First-principles data

crystal, symmetry, functional, result
BaPF, Cmcm, r²SCAN, per-atom electron population of the occupied Ba(5p) states 5.9; occupied Ba 5p band center relative to the Fermi level -13.01 eV; per-atom electron population of the occupied P(3p) states 3.8; occupied P 3p band center relative to the Fermi level -2.77 eV; per-atom electron population of the occupied F(2p) states 5.7; occupied F 2p band center relative to the Fermi level -5.54 eV
Hf2FeCo, P4/mmm, r²SCAN, per-atom electron population of the occupied Hf(5d) states 3.1; occupied Hf 5d band center relative to the Fermi level -2.41 eV; per-atom electron population of the occupied Fe(3d) states 6.9; occupied Fe 3d band center relative to the Fermi level -1.54 eV; per-atom electron population of the occupied Co(3d) states 7.8; occupied Co 3d band center relative to the Fermi level -2.27 eV
Ca3Mg2Zn, "P4/mmm, tetragonal", r²SCAN, per-atom electron population of the occupied Zn(3d) states 10; occupied Zn 3d band center relative to the Fermi level -7.11 eV
MgZr2In3, "Cmmm, orthorhombic", r²SCAN, per-atom electron population of the occupied Zr(4d) states 3.3; occupied Zr 4d band center relative to the Fermi level -1.69 eV; per-atom electron population of the occupied In(5s) states 1.1; occupied In 5s band center relative to the Fermi level -6.03 eV; per-atom electron population of the occupied In(5p) states 2.4; occupied In 5p band center relative to the Fermi level -2.91 eV
Na2UZrN4, "P2/m, monoclinic", r²SCAN, per-atom electron population of the occupied N(2p) states 4.0; band center ε_2p − E_VBM of occupied N states -2.20 eV
PbAuF5, C2/c, r²SCAN+rVV10, per-atom electron population of the occupied Pb(6s) states 1.9; band center ε_6s − E_VBM of occupied Pb states -4.41 eV; per-atom electron population of the occupied Pb(6p) states 0.6; band center ε_6p − E_VBM of occupied Pb states -3.26 eV; per-atom electron population of the occupied Au(5d) states 8.7; band center ε_5d − E_VBM of occupied Au states -3.81 eV
BaPuN2, "P6_3/mmc, hexagonal", r²SCAN, per-atom electron population of the occupied N(2p) states 4.1; occupied N 2p band center relative to the Fermi level -2.32 eV
CaFe2O4, "Pnma, orthorhombic", r²SCAN+U, per-atom electron population of the occupied Fe(3d) states 5.7; band center ε_3d − E_VBM of occupied Fe states -5.81 eV; per-atom electron population of the occupied O(2p) states 5.2; band center ε_2p − E_VBM of occupied O states -2.79 eV
Tl5S2I, "I4/mcm, tetragonal", r²SCAN+rVV10, per-atom electron population of the occupied Tl(6s) states 1.8; band center ε_6s − E_VBM of occupied Tl states -4.81 eV; per-atom electron population of the occupied Tl(6p) states 1.1; per-atom electron population of the occupied S(3p) states 4.6; band center ε_3p − E_VBM of occupied S states -2.02 eV; per-atom electron population of the occupied I(5p) states 5.1
Li3Pb, "Fm-3m, cubic", r²SCAN, per-atom electron population of the occupied Pb(6s) states 1.7; occupied Pb 6s band center relative to the Fermi level -8.43 eV; per-atom electron population of the occupied Pb(6p) states 3.9; occupied Pb 6p band center relative to the Fermi level -1.51 eV
CaY2Sc, "P4/mmm, tetragonal", r²SCAN, per-atom electron population of the occupied Y(4d) states 2.2; occupied Y 4d band center relative to the Fermi level -1.05 eV; per-atom electron population of the occupied Sc(3d) states 1.8; occupied Sc 3d band center relative to the Fermi level -0.97 eV
Ce3N2Te2, "C2/m, monoclinic", r²SCAN, per-atom electron population of the occupied Te(5s) states 1.7; occupied Te 5s band center relative to the Fermi level -11.13 eV; per-atom electron population of the occupied Te(5p) states 4.5; occupied Te 5p band center relative to the Fermi level -2.71 eV
Li2AgBiBr6, "C2, monoclinic", r²SCAN+rVV10, per-atom electron population of the occupied Ag(4d) states 9.9; band center ε_4d − E_VBM of occupied Ag states -2.05 eV; per-atom electron population of the occupied Bi(6s) states 2.0; band center ε_6s − E_VBM of occupied Bi states -9.73 eV; per-atom electron population of the occupied Bi(6p) states 2.0; per-atom electron population of the occupied Br(4p) states 5.5
ScAlO3 perovskite, -, r²SCAN, per-atom electron population of the occupied Sc(3d) states 1.2; band center ε_3d − E_VBM of occupied Sc states -2.58 eV; per-atom electron population of the occupied Al(3p) states 0.7; band center ε_3p − E_VBM of occupied Al states -3.88 eV; per-atom electron population of the occupied O(2p) states 5.1; band center ε_2p − E_VBM of occupied O states -2.30 eV
Ba3La3Cu6O14, "Fmm2, orthorhombic", r²SCAN, per-atom electron population of the occupied Ba(5p) states 5.9; occupied Ba 5p band center relative to the Fermi level -11.37 eV; per-atom electron population of the occupied La(5d) states 1.2; occupied La 5d band center relative to the Fermi level -3.57 eV; per-atom electron population of the occupied La(4f) states 0.2; occupied La 4f band center relative to the Fermi level -2.42 eV
Y3PdAg2, "P4/mmm, tetragonal", r²SCAN, per-atom electron population of the occupied Y(4d) states 2.1; occupied Y 4d band center relative to the Fermi level -2.01 eV; per-atom electron population of the occupied Pd(4d) states 9.3; occupied Pd 4d band center relative to the Fermi level -3.31 eV; per-atom electron population of the occupied Ag(4d) states 9.7; occupied Ag 4d band center relative to the Fermi level -5.26 eV